Q: What does MACE-MPA-0 (machine-learned potential) give for KBa₂AgBr₆ (R3)?
A: The c44 is 5.32 GPa, the Hill-averaged Poisson ratio is 0.392, the vL (polycrystal) is 2.591 km/s, the transverse acoustic velocity vT in polycrystalline form is 1.093 km/s and the Debye temperature from elastic wave velocities is 107.4 K.

Q: What does PET-OMat-S (machine-learned potential) give for FeIr₄ (I4/m) (remark: not the ground state)?
A: The c44 is 244.6 GPa, the Hill-averaged Poisson ratio is 0.172, the vL (polycrystal) is 4.968 km/s, the transverse acoustic velocity vT in polycrystalline form is 3.127 km/s and the Debye temperature from elastic wave velocities is 427.2 K.

Task: estimate the DFT-PBEsol result for In2S2Te (I41md).
Answer: c44 11.64 GPa, Hill-averaged Poisson ratio 0.235, vL (polycrystal) 2.606 km/s, transverse acoustic velocity vT in polycrystalline form 1.534 km/s and Debye temperature from elastic wave velocities 160.9 K

Q: What does PET-OMat-S (machine-learned potential) give for NaRhTe2 (P-3m1)?
A: The c44 is 19.75 GPa, the Hill-averaged Poisson ratio is 0.282, the vL (polycrystal) is 3.571 km/s, the transverse acoustic velocity vT in polycrystalline form is 1.967 km/s and the Debye temperature from elastic wave velocities is 221.2 K.

Task: estimate the MACE-MPA-0 (machine-learned potential) result for KAlS₂ (I-4m2).
Answer: c44 17.28 GPa, Hill-averaged Poisson ratio 0.279, vL (polycrystal) 5.387 km/s, transverse acoustic velocity vT in polycrystalline form 2.983 km/s and Debye temperature from elastic wave velocities 348.0 K

Q: What does PET-OMat-S (machine-learned potential) give for Li2RbPS4 (I-42m)?
A: The c44 is 12.93 GPa, the Hill-averaged Poisson ratio is 0.282, the vL (polycrystal) is 4.471 km/s, the transverse acoustic velocity vT in polycrystalline form is 2.463 km/s and the Debye temperature from elastic wave velocities is 287.6 K.

Q: What does MACE-MPA-0 (machine-learned potential) give for La2P (I41/amd)?
A: The c44 is 14.88 GPa, the Hill-averaged Poisson ratio is 0.277, the vL (polycrystal) is 3.623 km/s, the transverse acoustic velocity vT in polycrystalline form is 2.011 km/s and the Debye temperature from elastic wave velocities is 205.9 K.

Task: estimate the PET-OMat-S (machine-learned potential) result for SrPd₂Ga₃ (P6/mmm).
Answer: c44 37.81 GPa, Hill-averaged Poisson ratio 0.299, vL (polycrystal) 4.233 km/s, transverse acoustic velocity vT in polycrystalline form 2.268 km/s and Debye temperature from elastic wave velocities 281.0 K

Task: estimate the MACE-MPA-0 (machine-learned potential) result for LiAgB₂O₄ (I-4).
Answer: c44 70.88 GPa, Hill-averaged Poisson ratio 0.316, vL (polycrystal) 7.703 km/s, transverse acoustic velocity vT in polycrystalline form 3.999 km/s and Debye temperature from elastic wave velocities 644.0 K

Task: estimate the MACE-MPA-0 (machine-learned potential) result for Cd₇Se₆Te (R3m).
Answer: c44 11.18 GPa, Hill-averaged Poisson ratio 0.349, vL (polycrystal) 3.240 km/s, transverse acoustic velocity vT in polycrystalline form 1.560 km/s and Debye temperature from elastic wave velocities 165.9 K

Task: estimate the DFT-PBEsol result for GaB2P2Sb (P3m1).
Answer: c44 72.89 GPa, Hill-averaged Poisson ratio 0.206, hardness (Vickers, empirical estimate) 11.97 GPa, vL (polycrystal) 6.803 km/s, transverse acoustic velocity vT in polycrystalline form 4.140 km/s and Debye temperature from elastic wave velocities 535.3 K

Task: estimate the PET-MAD-S 1.6+D3(BJ) (machine-learned potential) result for BaSbBiO6 (P312).
Answer: c44 32.44 GPa, Hill-averaged Poisson ratio 0.319, vL (polycrystal) 4.648 km/s, transverse acoustic velocity vT in polycrystalline form 2.399 km/s and Debye temperature from elastic wave velocities 314.1 K

Q: What does Stillinger-Weber (force field) give for ordered Cd₀.₂Zn₀.₈Se₀.₄Te₀.₆ (R3m)?
A: The c44 is 25.18 GPa, the Hill-averaged Poisson ratio is 0.310, the vL (polycrystal) is 4.167 km/s, the transverse acoustic velocity vT in polycrystalline form is 2.188 km/s and the Debye temperature from elastic wave velocities is 242.7 K.

Task: estimate the SevenNet-l3i5 (machine-learned potential) result for ZrPdGe2 (P4/nmm).
Answer: c44 38.96 GPa, Hill-averaged Poisson ratio 0.367, vL (polycrystal) 4.651 km/s, transverse acoustic velocity vT in polycrystalline form 2.132 km/s and Debye temperature from elastic wave velocities 275.3 K

Q: What does SevenNet-0+D3(BJ) (machine-learned potential) give for Sr₄SbTe₂Cl (I4/mmm)?
A: The c44 is 7.25 GPa, the Hill-averaged Poisson ratio is 0.320, the vL (polycrystal) is 3.408 km/s, the transverse acoustic velocity vT in polycrystalline form is 1.753 km/s and the Debye temperature from elastic wave velocities is 178.0 K.

Q: What does SevenNet-0 (machine-learned potential) give for Fe₄Ir (I4/m)?
A: The c44 is 110.0 GPa, the Hill-averaged Poisson ratio is 0.368, the vL (polycrystal) is 4.468 km/s, the transverse acoustic velocity vT in polycrystalline form is 2.042 km/s and the Debye temperature from elastic wave velocities is 300.1 K.

Task: estimate the PET-MAD-S 1.6 (machine-learned potential) result for LiCaYF6 (P3).
Answer: c44 62.17 GPa, Hill-averaged Poisson ratio 0.270, vL (polycrystal) 6.019 km/s, transverse acoustic velocity vT in polycrystalline form 3.381 km/s and Debye temperature from elastic wave velocities 498.1 K

Q: What does PET-OMat-S (machine-learned potential) give for Cd₅HgSe₄Te₂ (P3m1)?
A: The c44 is 12.29 GPa, the Hill-averaged Poisson ratio is 0.342, the vL (polycrystal) is 3.196 km/s, the transverse acoustic velocity vT in polycrystalline form is 1.566 km/s and the Debye temperature from elastic wave velocities is 164.7 K.

Q: What does PET-OMAD-S (machine-learned potential) give for Zr2RuAl3 (R-3m)?
A: The c44 is 73.01 GPa, the Hill-averaged Poisson ratio is 0.288, the vL (polycrystal) is 5.964 km/s, the transverse acoustic velocity vT in polycrystalline form is 3.256 km/s and the Debye temperature from elastic wave velocities is 422.7 K.

Task: estimate the PET-MAD-S 1.6 (machine-learned potential) result for HfTaCu (P4/nmm).
Answer: c44 64.30 GPa, Hill-averaged Poisson ratio 0.340, vL (polycrystal) 3.744 km/s, transverse acoustic velocity vT in polycrystalline form 1.842 km/s and Debye temperature from elastic wave velocities 239.0 K

Task: estimate the PET-MAD-S 1.6+D3(BJ) (machine-learned potential) result for In6PAs5 (P3m1).
Answer: c44 22.09 GPa, Hill-averaged Poisson ratio 0.306, hardness (Vickers, empirical estimate) 4.010 GPa, vL (polycrystal) 4.156 km/s, transverse acoustic velocity vT in polycrystalline form 2.197 km/s and Debye temperature from elastic wave velocities 242.2 K

Q: What does AM05 give for CdRuPdIn (F-43m)?
A: The c44 is 96.40 GPa, the Hill-averaged Poisson ratio is 0.324, the vL (polycrystal) is 4.714 km/s, the transverse acoustic velocity vT in polycrystalline form is 2.408 km/s and the Debye temperature from elastic wave velocities is 316.5 K.

Q: What does DFT (LDA) give for SrAg₂Y (Fm-3m)?
A: The c44 is 26.31 GPa, the Hill-averaged Poisson ratio is 0.329, the vL (polycrystal) is 3.659 km/s, the transverse acoustic velocity vT in polycrystalline form is 1.848 km/s and the Debye temperature from elastic wave velocities is 213.6 K.

Q: What does MACE-MPA-0 (machine-learned potential) give for ordered Cd₀.₄Hg₀.₆S₀.₂Se₀.₈ (R3m)?
A: The c44 is 10.99 GPa, the Hill-averaged Poisson ratio is 0.358, the vL (polycrystal) is 2.963 km/s, the transverse acoustic velocity vT in polycrystalline form is 1.394 km/s and the Debye temperature from elastic wave velocities is 150.4 K.